Calculated properties

Task: estimate the HSE06 on r2SCAN geometries result for α-Ga2O3 (R-3c) with W on 3.12% of the Ga sites (1.3×10²¹ cm⁻³) (periodic array of neutral dopants, at the undoped r2SCAN lattice, site symmetry 3, no spin-orbit coupling) (remark: not checked against measurements).
Answer: theoretical average energy above Ev of the dopant-induced gap band in the majority-spin channel 3.76 eV, theoretical low-energy edge of the spin-majority impurity band (IB) in the forbidden gap, measured from the VB top 3.71 eV, theoretical top of the majority-spin in-gap impurity band relative to the VBM 3.85 eV, occupancy of the majority-spin in-gap impurity band 100 %, in-gap IB weight on W (majority spin, ↑) 78 % and contribution from the neighbours of W to the impurity band in the band gap (majority spin) 13 %

Task: estimate the LAK on r2SCAN geometries result for an O atom (of a hydroxyl; neighbours Zn at 2.01 Å (which has 4 O), Zn at 2.05 Å (4 O), Zn at 2.16 Å (4 O); H at 1.002 Å; 1.0 Å from the defect) at interstitial H (charge +1; as a hydroxyl; nearest metals Zn at 2.3 Å, Zn at 2.3 Å, Zn at 2.4 Å, Zn at 2.6 Å and Zn at 2.9 Å) in a-GaZnO (Ga:Zn = 1:5) (remark: such values missed their lab check; a learned potential made the glass).
Answer: ¹⁷O quadrupole coupling C_Q (eQV_zz/h) -4.31 MHz and electric field gradient asymmetry parameter 0.34

Task: estimate the optB88-vdW//rev-vdW-DF2 result for O adatom on Ru(0001) with 1.9 MeCp per nm² preadsorbed (periodic surface cell of 1.59 square nanometres) (remark: the same calculation in rev-vdW-DF2 missed its lab check on clean surfaces; the clean surface's cell may differ in width).
Answer: change in adsorption energy relative to the clean surface (positive = weaker binding) 0.02 eV

Q: What does r2SCAN molecular dynamics give for the recoil ejection of Al from the surface of clean (0001) face of α-Al2O3 (Al recoil of 24.06 eV, one trajectory, polar 50° from the outward normal, azimuth random among open directions, Al outermost with 3 bonds to surface O atoms, 1.37 nm² cell, 0 K)?
A: The highest force resisting the escape of Al from the surface is 6.06 eV/Å, the aluminum height increase Δh at peak force is 1.47 Å, the polar emission angle as the Al comes clear of the surface is 62 deg, the lateral translational energy of Al upon detachment from the surface is 5.32 eV, the slab kinetic energy at the moment of Al escape is 1.87 eV and the largest substrate-atom displacement u_max at the instant the emitted Al gets clear is 0.37 Å.

Task: estimate the DFT-HSE06 result for Ge-site Os in rutile GeO2 (charge 0, spin 1, about D2h symmetry, nucleus: O with 3 Ge at 1.88 to 1.91 Å, 3.93 Å from the atom with the most spin, mean of 8 alike).
Answer: isotropic hyperfine interaction with the oxygen-17 nucleus -1.27 MHz, ¹⁷O anisotropic hfi parameter (A∥ − a)/2 -0.37 MHz, eQV_zz/h at the ¹⁷O nucleus 8.00 MHz, asymmetry parameter η 0.09, site spin magnetisation (Voronoi-cell integration) 0.003 electrons and spin-up minus spin-down p occupation in the atom's PAW sphere 0.002 electrons

Q: What does r2SCAN on HSE06 geometries give for Al on Hf's site next to interstitial Cu in monoclinic HfO2 (P21/c) (charge +1, spin 1/2, about C1 symmetry, nucleus: O with 1 Cu at 1.90 Å, 1 Al at 2.13 Å and 2 Hf at 2.18 to 2.25 Å, 1.9 Å from the atom with the most spin) (remark: in a test radical the isotropic part was over 25% off the all-electron value)?
A: The isotropic hyperfine interaction with the oxygen-17 nucleus is -36.0 MHz and the ¹⁷O anisotropic hfi parameter (A∥ − a)/2 is -20.0 MHz.

Q: What does RPBE at r2SCAN's lattice give for N on P's site next to S on P's site in zinc-blende GaP (F-43m) (charge +1, Cs symmetry)?
A: The ⟨d(N–Ga)⟩ (defect N, 4 neighbors, 64-site cell, 1 k-point) is 2.070 Å.

Q: What does DFT-r2SCAN give for an Na atom dissolved interstitially in amorphous GeSe (charge state q = +1, arithmetic mean over cells) (remark: a learned potential made the glass)?
A: The Bader charge of Na at the migration saddle point is 0.84 e, the net spin moment at the migration saddle point is 0.0 Bohr magnetons, the first-neighbor distance of Na at the saddle point for migration is 2.69 Å and the strain energy of the amorphous host at the migration saddle point is 0.52 eV.

Task: estimate the LAK on r2SCAN geometries result for an O atom (bonded to 2 In and 1 Ga at 1.87 to 2.10 Å) in a-InGaO (In:Ga = 2:1) (non-defective cell, melt-quench realization 4) (remark: such values missed their lab check; a learned potential made the glass).
Answer: ¹⁷O quadrupole coupling C_Q (eQV_zz/h) 4.80 MHz

Task: estimate the DFT-r2SCAN result for a-SiOₓ with x = 1.5 and one extra Ti atom (charge state q = 0, arithmetic mean over cells) (remark: not checked against measurements; the glass is a bond-switching model; charge or spin leaves the guest in some cells; a lower path may be missing).
Answer: activation barrier for moving 10 Å from the ground-state site 2.25 eV

Q: What does RPBE on r2SCAN geometries give for dissolved Ca in HfB2 (P6/mmm) (rich limits set by the pure elements or spontaneous vacancies, ignoring other compounds) (remark: the same calculation in r2SCAN missed its lab check; may not be converged with the cell's size; this route is in doubt)?
A: The equilibrium Ea for Hf-vacancy-assisted diffusion from the ground-state site, Hf-rich is 10.69 eV and the B-rich equilibrium activation enthalpy of diffusion via V_Hf, with its most stable site as the zero of energy is 7.75 eV.

Task: estimate the rev-vdW-DF2 result for ScCp3 adsorbed on Al/Sc-terminated Al3Sc(111) precovered with 6.9 CH3 per nm² (periodic surface cell of 2.03 square nanometres) (remark: this method missed its lab check on clean surfaces).
Answer: chemisorption or physisorption energy (negative if bound) -0.60 eV

Task: estimate the harmonic transition-state theory on rev-vdW-DF2 result for the reaction Cu(hfac)(cod)* → Cu(cyclo[CCH2CH2CHCHCH2CH2CH])(hfac)* + H* on Al-terminated θ-CuAl2(001) (cod: 1,5-cyclooctadiene, hfac: hexafluoroacetylacetonate) (remark: this method missed its lab check on barriers; a bond is so stretched that an adsorbate may be little more than its pieces; a lower path, on which other bonds change too, may exist; it probably has a faster way to split).
Answer: log10(k1/s⁻¹), forward step, T = 200 °C -1.1, log10(k1/s⁻¹), forward step, T = 300 °C 1.3 and log10(k1/s⁻¹), forward step, T = 400 °C 3.0

Task: estimate the RPBE//rev-vdW-DF2 result for Al(CH3CH(CH2)CH3)(CH3O) adsorbed at the Al termination of D0₂₃ ZrAl3(110) (remark: the same calculation in rev-vdW-DF2 missed its lab check).
Answer: ΔE_form (ref. Al(s), CH4(g), H2O(g), H2(g)) 2.83 eV

Q: What does HSE06 on r2SCAN geometries give for diamond (Fd-3m structure) in which antimony substitutes for 0.781% of the carbon atoms (1.4×10²¹ impurities per cubic centimeter) (periodically repeated neutral dopants, lattice constants fixed at the undoped r2SCAN values, no SOC) (remark: not checked against measurements)?
A: The unfolded spectral weight at the Fermi wave vector kF is 60 %, the Sb band character at EF is 12 % and the contribution of the replaced host atom to the band at the Fermi surface before doping is 0.8 %.

Q: What does DFT-HSE06 give for a C dangling bond (backed by three C, a C on a Si site of the top layer) with added Br near the interface of SiO2 on the polar faces of 4H-SiC (model 4) (1.1 Å from the SiO2/4H-SiC(0001) Si-face interface (interface 1), on the 4H-SiC side) (remark: one site in one model; the site was built around H, so may be tight; a lower structure may be missing; its depth differs with its charge; not checked against measurements)?
A: The reaction energy ΔE for passivation with Br2 molecules as the atom reservoir (ΔE < 0 if exothermic, EF at midgap in 4H-SiC) is -0.29 eV and the ΔEr of passivation by HBr releasing 1/2 H2 (ΔEr < 0 exothermic), EF = midgap of 4H-SiC is 0.26 eV.